Computed values

## intermetallic Cu₅Zn₄Al (No. 123)
r²SCAN results
net spin moment: 0.0 μB per atom

## Pt₅AgP (platinum silver phosphide) (No. 123), (001)-oriented surface
r2SCAN+rVV10 results
WF: 5.5 eV

## Zn₄In₂O₇ (zinc indium oxide) (No. 194)
HSE06 results
electron Fermi-surface complexity factor calculated with the HSE06 hybrid functional: 0.9
HSE06 electron effective mass along the lightest direction: 0.27 m0
effective mass m* of electrons along the axis of largest mass from the HSE06 hybrid functional: 0.31 m0
smallest HSE06 direct gap between the first and second conduction bands near the band edge: 0.07 eV
assured Nv*K* for electrons (HSE06): 0.9
assured electron density-of-states effective mass (HSE06): 0.27 m0

## Si₃F₁₀ (No. 4)
r2SCAN with independent particles and HSE06's gap, where absorption reaches 1 per μm results
remark: by direct transitions alone, 0.05 eV above the indirect gap
threshold energy hν for an absorption coefficient of 1 per micron: 4.03 eV

## barium zirconium selenide (BaZrSe₃) (No. 173)
r²SCAN results
formation enthalpy: -1.9 eV atom⁻¹

## hafnium tungstate (HfW₂O₈) (No. 65)
HSE06 results
calculated band gap: 0.0 eV

## ZnCuGePN₄ (No. 82), temperature: 300, grain: 20
Boltzmann equation in r2SCAN results
r2SCAN BTE lattice thermal conductivity at 300 K, averaged over x, y and z: 13.45 W m⁻¹ K⁻¹
lowest principal lattice thermal conductivity at 300 K from the phonon Boltzmann equation with r2SCAN force constants: 11.89 W m⁻¹ K⁻¹
max/min LTC anisotropy at 300 K (DFT-r2SCAN + BTE): 1.39
mean fractional phonon linewidth at T = 300 K from r²SCAN Boltzmann transport calculations: 1.35 %
relative coherence contribution to the lattice thermal conductivity at 300 K (BTE, r2SCAN): 0.94 %
average lattice thermal conductivity at 300 K for a grain size of 20 nm (r2SCAN): 3.1 W m⁻¹ K⁻¹

## SrLa3LuSi3O13 (P21)
r²SCAN results
mass per unit volume: 5.69 g/cm³
formation energy with respect to competing phases: 10 meV atom⁻¹
atomisation energy per atom: 6.83 eV atom⁻¹

## intermetallic Mn₄Co₃Ni (No. 229)
r²SCAN results
net spin moment: 2.1 μB per atom

## Sc2NS (P63/mmc)
r²SCAN results
resistivity ρ at 300 K: 27 μΩ·cm

## mercury(II) bromide (HgBr₂) (No. 164)
r2SCAN+rVV10 results
net spin moment: 0.0 μB per atom

## barium hexafluoroplumbate (BaPbF₆) (No. 148), (101̄0)-oriented surface
r²SCAN results
surface energy: 0.3 J/m^2

## W₃NbC₃N (No. 25)
r²SCAN results
shear modulus G: 277 GPa
E: 670 GPa

## LiPd₃H₄ (lithium palladium hydride) (No. 221)
r²SCAN results
bulk modulus: 152 GPa

## copper antimony ditelluride (CuSbTe₂) (No. 62)
HSE06 results
calculated smallest direct band-gap energy Eg,dir: 1.04 eV

## beryllium arsenide (Be₃As₂) (No. 206), temperature: 900, bands: hse06, carriers: holes, doping: 19
AMSET without the carriers' screening of phonons (r2SCAN's bands fitted to HSE06's, with spin-orbit coupling) results
hole mobility at 900 K (AMSET): 45 cm²/(V s)
hole mobility μh at 900 K along the second-highest-mobility axis (AMSET): 45 cm²/(V s)
fraction of hole scattering due to polar phonons in the pure crystal at 900 K: 95 %
Fröhlich scattering rate for holes in the pristine material at 900 K: 102.3 per ps
μp from AMSET at 900 K and 10¹⁹ holes/cm³: 40 cm²/(V s)
p-type conductivity at p = 10¹⁹ cm⁻³ and 900 K (AMSET): 64 S/cm

## ScAlTeO6 (P312), (0001) surface
r²SCAN results
remark: may be polar
surface energy: 3.6 J/m^2

## shandite-type Pb₂Pd₃S₂
r²SCAN results
formation enthalpy: -0.5 eV atom⁻¹

## In₂Ga₄O₉ (indium gallium oxide) (No. 165)
Boltzmann equation in r2SCAN results
relative coherence contribution to the lattice thermal conductivity at 300 K (BTE, r2SCAN): 10.03 %
max/min LTC anisotropy at 300 K (DFT-r2SCAN + BTE): 1.37
minimum over directions of the r2SCAN lattice thermal conductivity (LTC) at 300 K: 6.30 W m⁻¹ K⁻¹
mean fractional phonon linewidth at T = 300 K from r²SCAN Boltzmann transport calculations: 2.33 %
r2SCAN BTE lattice thermal conductivity at 300 K, averaged over x, y and z: 7.12 W m⁻¹ K⁻¹

## Bi2SnS4 (P63mc)
r2SCAN+rVV10 results
shear modulus G: 22 GPa
E: 55 GPa

## BeCO3 (P4122)
r²SCAN results
mass per unit volume: 2.27 g/cm³
formation energy with respect to competing phases: -50 meV atom⁻¹
atomisation energy per atom: 6.05 eV atom⁻¹

## In₉Cu₂O₂N₆ (No. 119)
r²SCAN results
net spin moment: 0.0 μB per atom

## BaSrErSbO6 (Cm)
HSE06 results
remark: 4f levels left out
calculated smallest direct band-gap energy Eg,dir: 5.66 eV
calculated band gap with SOC: 5.62 eV

## Sn₂Ga₄Be₂SiO₁₄ (No. 1)
HSE06 results
net spin moment: 0.0 μB per atom